Calculated properties

## Na$_{2}$CsPSe$_{4}$ (I-42m)
AK13 results
electron effective mass: 1.39 electron masses

## WSc$_{3}$N$_{4}$ (P2/c)
DFT-PBEsol results
formation energy: -1.72 eV per atom

## SnMoO4 (I41md)
DFT-PBEsol results
volume: 11.8 Å³ per atom

## RhMn$_{4}$Nb$_{5}$ (P4/mmm)
SCAN+rVV10 results
volume: 14.4 Å³ per atom

## PtSe$_{2}$ (P6$_{3}$/mmc)
RPA@r²SCAN results
energy relative to the P21/c structure: 381.7 meV/atom

## Ba4ZrSn2RuO12 (R-3m)
DFT-r2SCAN results
formation energy: -2.65 eV per atom

## PtCo$_{2}$La$_{6}$ (P-31m), on the lattice of La6Co2Ni
DFT-PBEsol results
elastic constant C33: 42.70 GPa
elastic constant C44: 7.87 GPa
Poisson's ratio (Hill average): 0.333

## NaScO2 (R-3m), on the lattice of NaYbO2
DFT-HSE06 results
calculated smallest direct gap: 5.782 eV
hole mass (harmonic mean over directions): 2.112 m_e